Calculated properties

crystal & system & functional & remark & ¹⁷O C_Q [MHz] & η (EFG) \\
\hline
amorphous InGaZnO4 of low density (5.53 g/cm³) & O atom (of a hydroxyl; neighbours Ga at 1.94 Å (which has 5 O), In at 2.22 Å (6 O), In at 2.53 Å (6 O); H at 0.999 Å; 1.0 Å from the defect) at interstitial H (charge -1; as a hydroxyl; nearest metals In at 2.5 Å, Ga at 2.6 Å, In at 2.8 Å, In at 2.8 Å and Zn at 2.9 Å) & DFT (r2SCAN) & such values missed their lab check; a learned potential made the glass; it may ionize in a larger cell; metals trap two of the electrons, and in HSE06 such forms are almost never as stable as charge +1 & -4.79 & 0.48 \\